Computed values

Crystal; Space group; Case; Theory; Median free path (heat carriers) [nm]; Median speed (heat carriers) [km/s]; Median lifetime (heat carriers) [ps]
Al4 Ba1 O12 Sb2; I4/m; T = 300 K; r2SCAN; 57; 3.1; 21